formula	space group	case	functional	result
monoclinic NiCoRu2Ge4(0 1 0)	Cm, monoclinic	7.5 Å slab	HSEsol	theoretical VBM–CBM gap 0.0 eV
orthorhombic AlGa2N2P	Imm2, orthorhombic	-	GAM	electron effective mass 0.19 m₀